At the r2SCAN level, Al3 Cu1 Ti2 (R-3m) shows a Curie temperature of 239 K, a mean field temperature of 396 K, a Curie Weiss temperature of 396 K and a magnon bandwidth of 362 meV.